Simulation summary

Q: What does PBEsol ΔSCF on r2SCAN+rVV10 geometries give for a C atom (bonded to 2 O and C, and to Si of the surface) of intact adsorbed EtCOOH on clean Si(100)-p(2×2) surface with asymmetric dimers (at a coverage of 0.85/nm²)?
A: The EB(C 1s) (adsorbate-free surface E_vac = 0, calibrated to one experimental line) is 291.65 eV.